Calculations on In substituting for Sn in SnTe3 (space group P4/mmm) (1 in 8) with r2SCAN yield a unit-cell parameter a of 4.495 angstrom, a cell length c of 6.407 angstrom, a ⟨d⟩ from the doped site to its 6 NNs of 3.188 angstrom and a per-atom volume change ΔV/V0 of -0.221 %.
Calculations on P at the Ge position (PGe) (site 6 of 9) in Ge9Si7 (space group R3m) (on 1 of 27 sublattice sites) with r2SCAN yield a unit-cell parameter a of 3.932 angstrom, a cell length c of 76.81 angstrom, a ⟨d⟩ from the doped site to its 4 NNs of 2.367 angstrom and a per-atom volume change ΔV/V0 of -0.512 %.
With r2SCAN, we obtain for Zn at the Cd position (ZnCd) in Pt3CdO6 (space group Cmmm) (on 1 of 4 sublattice sites) a unit-cell parameter a of 7.199 angstrom, a b lattice parameter of 10.12 angstrom, a cell length c of 3.186 angstrom, a ⟨d⟩ from the doped site to its 8 NNs of 2.316 angstrom and a per-atom volume change ΔV/V0 of -1.089 %.
Calculations on La2InSi2 (space group P4/mbm) with r2SCAN yield a unit-cell parameter a of 7.544 angstrom and a cell length c of 4.488 angstrom.
With r2SCAN, we obtain for Mo substituting for W in Ta2W (space group C2/m) (1 in 12) a unit-cell parameter a of 10.35 angstrom, a b lattice parameter of 3.235 angstrom, a cell length c of 6.542 angstrom, a ⟨d⟩ from the doped site to its 8 NNs of 2.779 angstrom and a per-atom volume change ΔV/V0 of -0.063 %.
With r2SCAN, we obtain for S at the Te position (STe) in PbGeTeO6 (space group P312) (on 1 of 6 sublattice sites) a unit-cell parameter a of 5.044 angstrom, a cell length c of 5.481 angstrom, a ⟨d⟩ from the doped site to its 6 NNs of 1.691 angstrom and a per-atom volume change ΔV/V0 of -2.245 %.
Calculations on Pd4CuIn (space group C2/m) with r2SCAN yield a unit-cell parameter a of 8.858 angstrom, a b lattice parameter of 3.814 angstrom and a cell length c of 5.658 angstrom.
With r2SCAN, we obtain for Si substituting for Ga (next to 4 Cu, 9 Ga and 1 Sc) in ScCu5Ga7 (space group Cm) (1 in 14) a unit-cell parameter a of 9.776 angstrom, a b lattice parameter of 8.723 angstrom, a cell length c of 5.121 angstrom, a ⟨d⟩ from the doped site to its 14 NNs of 2.879 angstrom and a per-atom volume change ΔV/V0 of -0.194 %.
With r2SCAN, we obtain for Pd5Ag2Bi (space group C2/m) a unit-cell parameter a of 5.843 angstrom, a b lattice parameter of 5.843 angstrom and a cell length c of 8.300 angstrom.
With r2SCAN, we obtain for Ir at the Sn position (IrSn) in chalcopyrite zinc tin arsenide (with 25% iridium) a unit-cell parameter a of 5.812 angstrom, a cell length c of 11.54 angstrom, a ⟨d⟩ from the doped site to its 4 NNs of 2.378 angstrom and a per-atom volume change ΔV/V0 of -3.701 %.
Calculations on Ba2AgZn3 (space group Fmmm) with PBEsol yield a unit-cell parameter a of 8.868 angstrom, a b lattice parameter of 9.212 angstrom and a cell length c of 15.93 angstrom.
Calculations on Ti3TaNb2Ru6 (space group P-3m1) with r2SCAN yield a unit-cell parameter a of 4.402 angstrom, a cell length c of 10.80 angstrom, a volumetric mass density of 10.23 g/cc, an average nearest-neighbor distance of 2.688 angstrom and a shortest interatomic distance of 2.681 angstrom.
With r2SCAN, we obtain for Cl at the F position (ClF) in RbH2OF (space group Pnma) (on 1 of 8 sublattice sites) a unit-cell parameter a of 8.062 angstrom, a b lattice parameter of 4.256 angstrom, a cell length c of 8.529 angstrom, a ⟨d⟩ from the doped site to its 2 NNs of 2.097 angstrom and a per-atom volume change ΔV/V0 of 5.928 %.
Calculations on ZrTaCoSi2 (space group I-4m2) with PBEsol yield a unit-cell parameter a of 3.768 angstrom, a cell length c of 10.93 angstrom, a volumetric mass density of 8.288 g/cc, an average nearest-neighbor distance of 2.485 angstrom and a shortest interatomic distance of 2.300 angstrom.
With r²SCAN+D3(BJ), we obtain for Sb at the Sn position (SbSn) (site 2 of 2) in HfNbSn2S8 (space group P3m1) (on 1 of 6 sublattice sites) a unit-cell parameter a of 3.591 angstrom, a cell length c of 23.81 angstrom, a ⟨d⟩ from the doped site to its 6 NNs of 2.597 angstrom and a per-atom volume change ΔV/V0 of 0.224 %.
With r2SCAN, we obtain for Y3Pd2Zn (space group P-3m1) a unit-cell parameter a of 4.975 angstrom, a cell length c of 12.21 angstrom, a volumetric mass density of 6.915 g/cc, an average nearest-neighbor distance of 3.015 angstrom and a shortest interatomic distance of 2.989 angstrom.
With r2SCAN, we obtain for Ti8N4O (space group P-4m2) a unit-cell parameter a of 4.191 angstrom and a cell length c of 8.518 angstrom.
With r2SCAN, we obtain for Fe3Ni4Ga (space group I4/mmm) a unit-cell parameter a of 3.626 angstrom and a cell length c of 13.89 angstrom.
Calculations on Mo substituting for V (site 1 of 2) in LiPVO4F (space group P-1) (25% Mo) with HSE06 yield a unit-cell parameter a of 5.220 angstrom, a b lattice parameter of 5.324 angstrom, a cell length c of 7.349 angstrom, a ⟨d⟩ from the doped site to its 6 NNs of 2.074 angstrom and a per-atom volume change ΔV/V0 of 2.099 %.
With PBEsol, we obtain for GaAl4P4As (space group R3m) a unit-cell parameter a of 3.892 angstrom and a cell length c of 47.68 angstrom.
With r2SCAN, we obtain for Ca at the Ta position (CaTa) in 6H-Ba4Ta2O9 (space group P63/m) (on 1 of 4 sublattice sites) a unit-cell parameter a of 6.071 angstrom, a cell length c of 17.23 angstrom, a ⟨d⟩ from the doped site to its 3 NNs of 2.284 angstrom and a per-atom volume change ΔV/V0 of 3.380 %.
Calculations on Ga4AlAsSb4 (space group R3m) with r2SCAN yield a unit-cell parameter a of 4.283 angstrom and a cell length c of 52.43 angstrom.
Calculations on NaAuC2 (space group P4/mmm) with HSE06 yield a unit-cell parameter a of 3.794 angstrom, a cell length c of 5.209 angstrom, a volumetric mass density of 5.404 g/cc, an average nearest-neighbor distance of 1.802 angstrom and a shortest interatomic distance of 1.234 angstrom.
Calculations on MgPt3 (space group Cmmm) with r2SCAN yield a unit-cell parameter a of 5.620 angstrom, a b lattice parameter of 7.647 angstrom and a cell length c of 2.839 angstrom.